Simulation summary

At the HISS level, a (0001) film of Mn3Fe (about 12 Å thick ({0001} on the underlying hexagonal axes)) shows a theoretical Eg of 0.00 eV.

According to HSE12, the (100) surface of SrLaNiO4 [I4mm] (5.7 Å film) has a theoretical Eg of 0.00 eV.

At the DFT-HSE06 level, the (10-11) surface of Co5Ge3 [P63/mcm] (9.3 Å film) shows a theoretical Eg of 0.00 eV.

At the r2SCAN+D3(BJ) level, VTe2H [R3m] shows a theoretical Eg of 0.85 eV.